Simulation summary

[r2SCAN+rVV10] HfCp(NMe2)3 adsorbed on Co(0001), with a full layer of H in fcc hollows, 1.19 intact molecules per nm²: shortest nonbonded distance from adsorbate H to surface Co = 2.81 Å, largest change in Hf-C bond length on adsorption = -0.067 Å, largest change in Hf-N bond length on adsorption = 0.031 Å, largest change in C-N bond length on adsorption = -0.010 Å